Simulation summary

polar Pca2₁ phase of Hf₀.₅Zr₀.₅O₂ with 6.25 cat.% Al and compensating vacancies on 1.56% of O sites, (001) film, -1% epitaxial strain, one Hf₁₅Zr₁₅Al₂O₆₃ SQS supercell; r2SCAN+rVV10; average Z*_Born(Al): 3.37 e; average Z*_Born(Hf): 5.20 e; average Z*_Born(Zr): 5.29 e; average Z*_Born(O): -2.60 e
wurtzite-structure Al₀.₇₅Sc₀.₂₅N with 16.7% of its cation sites occupied by La, (0001) film, 0% epitaxial strain, one Al₂₈Sc₁₂La₈N₄₈ SQS supercell; r2SCAN+rVV10; (Z*_11 + Z*_22)/2 of Al, mean, with axis 3 along c: 2.66 e; mean c-axis Born effective charge of Al: 2.74 e; (Z*_11 + Z*_22)/2 of La, mean, with axis 3 along c: 3.88 e; mean c-axis Born effective charge of La: 3.88 e; (Z*_11 + Z*_22)/2 of Sc, mean, with axis 3 along c: 3.10 e; mean c-axis Born effective charge of Sc: 3.33 e